First-principles data

Crystal, System, Theory, Remark, Result
"SiH3SiH2 adsorbed on the Br-precovered (6.5 nm⁻²), Si-terminated (112) surface of tetragonal MoSi2", periodic surface cell of 1.24 square nanometres, r2SCAN+rVV10//rev-vdW-DF2, "the same calculation in rev-vdW-DF2 missed its lab check on clean surfaces; the surface itself rearranges; the layer rearranges into a higher form than its reference, and a lower one may exist; the layer has a lower arrangement that the search missed", formation energy w.r.t. SiH4(g) + H2(g) -0.14 eV; adsorption energy difference from the bare surface (positive if weaker) 0.82 eV
Rh(CH2CHCHCH2)Cp adsorbed on Rh(211) precovered with 7.3 CO per nm², periodic surface cell of 1.78 square nanometres, r2SCAN+rVV10//rev-vdW-DF2, the same calculation in rev-vdW-DF2 missed its lab check on clean surfaces; the slab's lower magnetic state isn't used, formation energy (against Rh(CH2CHCHCH2)Cp(g)) -3.62 eV